At the r²SCAN level, an O atom (bonded to 1 Ga and 2 Zn; 2.81 Å from the defect) at an O vacancy (charge 0; the missing O was bonded to 2 Ga and 1 Zn; nearest metals Ga at 2.1 Å, Ga at 2.4 Å, Zn at 2.6 Å, In at 3.6 Å and In at 3.6 Å) in low-density amorphous InGaZnO4 (4.75 g/cm³) (remark: not checked against measurements; a learned potential made the glass; with the core hole its sign may differ) shows a ΔEB(O 1s, initial state) with respect to the pristine-film O average of -0.22 eV and an initial-state contribution to the O 1s binding energy shift, referenced to the same atom with no defect present of 0.03 eV.